Computed values

Task: estimate the ωB97M-V//r²SCAN+rVV10 result for the reaction O-H* + MoCp2H2 → O-MoH2(C5H5)* + CpH (MoCp2H2 = bis(cyclopentadienyl)dihydridomolybdenum) on amorphous HfO₂ surface with an OH density of 6.7 nm⁻² (cell footprint 1.19 nm²) (remark: r2SCAN+rVV10 missed its lab check on barriers; one patch of a glass that a learned potential made).
Answer: transition-state energy relative to the adsorbed state 2.47 eV and ETS relative to the separated reactants 0.94 eV

Q: What does RPBE//r²SCAN+rVV10 give for the reaction C4H7O2* → C3H7* + CO2 at a full inhibitor layer of butanoic acid (bound by nPrCOOH → C4H7O2* + ½ H2; 5.6 per nm²) on clean (100)-oriented TiN surface (cell footprint 1.78 nm²) (remark: r2SCAN+rVV10 missed its lab check on layers' densities and losses; a higher saddle may lie on the way)?
A: The reaction barrier is 3.52 eV.